compound; symmetry; system; functional; remark; formation energy from the elements [eV atom⁻¹]; measured
monoclinic Li2PdPt2SN8; C2/m, #12; -; GGA-PBE; -; 0.75; -
monoclinic Ga2Al2N2AsP; P2, #3; -; GGA-PBE; -; -0.39; -
triclinic Sn3ZnO4; P-1, #2; -; r2SCAN meta-GGA; -; -1.32; -
Bi3SbSe3Te3; Pm; sheet, 1 layer; PBE+D3(BJ); -; -0.19; -
cubic ordered Na0.75Li0.25H; Pm-3m, #221; -; GGA-PBEsol; -; -0.23; -
V2MnCo; P4/mmm; -; rev-vdW-DF2; doubtful: it includes the strain energy of another functional's geometry; -0.20; -
chalcopyrite copper gallium diselenide; -; -; PBE+D3; -; -0.52; formation enthalpy = -316.6 kJ/mol
orthorhombic Ga3AsN2; Cmc2_1, #36; -; GGA-PBEsol; -; -0.34; -
rhombohedral germanium selenide; R3m, #160; -; SevenNet-0 (machine-learned potential); -; -0.23; GeSe (Pnma): formation enthalpy = -50.3 kJ/mol (298.15 K, fluorine combustion calorimetry)
monoclinic ordered W0.5Mo0.5S2; C2/m, #12; 2D sheet, 1 layer; PET-MAD-S 1.6+D3(BJ) (machine-learned potential); -; -0.95; -
LiSbTe2; P-3m1; -; GGA-PBE; doubtful: it includes the strain energy of another functional's geometry; -0.43; -
tetragonal ordered Hf0.5Zr0.5O2; I4_1/a, #88; -; GGA-PBEsol; -; -3.59; -
trigonal Cd2Zn2S3Te; P3m1, #156; -; PBE+D3(BJ); -; -0.62; -
rhombohedral CdFeO2; R-3m, #166; -; r2SCAN meta-GGA; doubtful: it includes the strain energy of another functional's geometry; -1.18; -
monoclinic Sn2Sb2Se5; Cm, #8; -; PET-MAD-S 1.6 (machine-learned potential); -; -0.31; Sn2Sb2Se5 (phase not stated): formation enthalpy = -338.6 kJ/mol (298 K, EMF)
trigonal PtAu3Bi2Sn2; P3m1, #156; -; PET-MAD-S 1.6 (machine-learned potential); -; -0.15; -
LiNbO3-type magnesium titanate; -; -; GGA-PBEsol; -; -3.06; MgTiO3 (R-3): formation enthalpy = -1572.6 kJ/mol (298.15 K, solution calorimetry)
monoclinic NbWSi4; C2/m, #12; -; SevenNet-l3i5 (machine-learned potential); -; -0.44; -
ZrSeTe; P3m1; sheet, 1 layer; DFT-LDA; doubtful: it includes the strain energy of another functional's geometry; -1.07; -
cubic Hf2ReZn; Fm-3m, #225; -; GGA-PBEsol; -; -0.29; -
monoclinic SiC3; Cc, #9; -; PET-OMat-S (machine-learned potential); -; 0.64; -
tetragonal Cs2FI; P4/mbm, #127; -; PBE+D4; doubtful: it includes the strain energy of another functional's geometry; -2.16; -
V2TaNbO8; C222; -; SCAN; doubtful: it includes the strain energy of another functional's geometry; -2.82; -
trigonal GaAl5N6; P31m, #157; -; SevenNet-l3i5 (machine-learned potential); -; -1.30; -
monoclinic TiPd3Si3Ge; Pm, #6; -; r2SCAN meta-GGA; doubtful: it includes the strain energy of another functional's geometry; -0.41; -
monoclinic ZrPtS2Se2; Pm, #6; -; r²SCAN+rVV10; doubtful: it includes the strain energy of another functional's geometry; -1.03; -
cubic MnCoFe4O8; F-43m, #216; -; GGA-PBEsol; doubtful; -1.25; -
romarchite (tin monoxide); -; -; DFT-LDA; -; -1.51; formation enthalpy = -68.4 kcal/mol, or -1.48 eV/atom (single crystal, 298 K)
monoclinic Y2Sc3InN6; C2/m, #12; -; r²SCAN+rVV10; doubtful: it includes the strain energy of another functional's geometry; -1.80; -
tetragonal HfNbTi2O8; P422, #89; -; AM05; doubtful: it includes the strain energy of another functional's geometry; -3.05; -
cubic ordered HgTe0.25S0.75; P-43m, #215; -; PBEsol+D3(BJ); -; -0.18; -
orthorhombic HfZrGe2O8; C222, #21; -; DFT-LDA; doubtful: it includes the strain energy of another functional's geometry; -2.85; -